Computed values

## 2H-aluminium nitride, Ca_Al-Ca_Al complex, charge +1, spin 3/2, about C1 symmetry, nucleus: Al with 4 N at 1.85 to 1.90 Å, 3.54 Å from the atom with the most spin
r2SCAN on HSE06 geometries results
remark: the ground state is unsure; the sign means little, as η is near 1
e²qQ/h of ²⁷Al: 5.67 MHz

## boundary diffusion of Co in fcc Ir along the Σ11 (113)[11̄0] symmetric tilt boundary
r²SCAN results
remark: this method missed its lab check
ΔE_sub of Co relative to the most stable Co state there: 0.00 eV
relative energy of the substitutional Co–vacancy pair on Ir sites, referenced to the most stable Co state there: 1.44 eV

## amorphous oxide with a metal composition of In:Ga:Zn = 2:1:3, O atom (of a hydroxyl; neighbours Zn at 2.05 Å (which has 5 O), Zn at 2.06 Å (5 O), In at 2.21 Å (6 O); H at 0.985 Å; 0.98 Å from the defect) at interstitial H (charge -1; as a hydroxyl; nearest metals In at 2.3 Å, In at 2.5 Å, Zn at 2.5 Å, Zn at 2.6 Å and Zn at 2.7 Å)
r2SCAN ΔSCF results
remark: a learned potential made the glass; metals trap two of the electrons, and in HSE06 such forms are almost never as stable as charge +1; without the cell's charged background, about 0.2 eV higher per unit of positive charge
XPS chemical shift ΔEb of the O 1s level relative to its mean in the defect-free film: 0.65 eV

## fluorinated (1̄11) face of monoclinic-phase HfO₂ carrying 18.3 fluorine atoms per square nanometer, surface Hf atom (bonded to 3 O and 4 F, and to N of the adsorbate; 2.1 Å below the adsorbate-free surface's top heavy atom) beside intact adsorbed NH3, surface coverage 0.76 nm⁻²
r2SCAN+rVV10 results
remark: the surface is metastable, as it has a lower form; a bond of the surface opens
Hf-O bond length (min): 1.96 Å
distance from Hf to its farthest bonded O neighbor: 2.30 Å
Hf-F bond length (min): 2.05 Å
distance from Hf to its farthest bonded F neighbor: 2.38 Å
length of the Hf-N bond to the adsorbed species: 2.36 Å

## the reaction (CH3)3CNH2* → CH3C(CH2)(CH3)NH2* + H* on Ru(0001) precovered with 11.8 F per nm², 1.02 nm² cell
harmonic transition-state theory on RPBE//rev-vdW-DF2 results
remark: the barrier may be too high, as the path starts above the reactants' lowest state; any barrier to entering the layer is left out; may be too fast, as any rise to the separated fragments isn't counted
base-10 logarithm of the reaction probability per incident gas molecule at 300 °C, if not blocked by the layer: -19.9

## Al on Ga's site with added H near the interface of amorphous SiO2 on β-Ga2O3(-201), 2.5 Å inside β-phase Ga₂O₃ from interface #1
r²SCAN results
remark: one site in one model; shallow levels aren't counted
stable charge across the gap of β-Ga2O3: 1 e

## dissociation of adsorbed PFO into adsorbed PO and F on Rh(100)
r2SCAN+rVV10//rev-vdW-DF2 results
remark: the same calculation in rev-vdW-DF2 missed its lab check
forward activation barrier from the adsorbed reactant: 1.15 eV

## beta-carborundum, point defect Cu_Si, spin magnetic moments of 3 and 2 μB in charge states 0 and -1, respectively
r²SCAN results
remark: the spin is unsure; from an extrapolated curve; such barriers missed their lab check, and real ones can be far lower
ΔEb for electron capture, q = 0 (classical, from potential energy curves along the configuration coordinate): 0.16 eV